Compound & System & Theory & Remark & Gallium-71 quadrupolar coupling C_Q [MHz] \\
\hline
a-InGaZnO4 (cooling rate 3 K/ps) & Ga atom (bonded to 4 O at 1.80 to 1.88 Å), pristine, quenched model 2 & LAK on r2SCAN geometries & such values missed their lab check; a learned potential made the glass & -14.4 \\